When Al₅BN₆ in #189 is calculated with PET-MAD-S 1.6 (machine-learned potential) (remark: doubtful: it includes the strain energy of another functional's geometry), the mixing energy relative to BN and AlN in the P6̄m2 structure is 130.3 meV/atom. When ordered Si₀.₅Ge₀.₅O₂ in #20 is calculated with PBE, the calculated energy band gap is 4.24 eV. When the (010) surface of BaPbSn2S4 in C2/m (6.3 Å film) is calculated with PET-OMat-S (machine-learned potential), the γ_surf is 0.44 J/m^2. We ran r2SCAN on Ga4Al4P5As3 in Cm and found that its calculated widest gap in the density of states around EF is 1.617 eV and its calculated HOMO-LUMO gap is 1.617 eV. When the B2 SiRu (110) surface (d_slab = 10.3 Å) is calculated with r2SCAN, the workfunction is 4.94 eV. When a substitutional Hg impurity at the Li site (site 1 of 2) in Li₂H₂SeO₅ in #4 (with 12.5% mercury) is calculated with PBE0, the calculated widest gap in the density of states around EF is 2.662 eV, the calculated HOMO-LUMO gap is 1.945 eV, the net spin magnetization integrated over the cell is 1 Bohr magnetons and the largest local magnetic moment (spin contribution) is 0.470 Bohr magnetons. When a nanosheet of TiW₃Te₆S₂ is calculated with HSE06 (remark: doubtful: this k-mesh is coarse for a metal), the workfunction is 4.68 eV. We ran PBE on the Zr₂CN (101̄0) surface in #166 (d_slab = 5.6 Å) and found that its workfunction is 3.75 eV.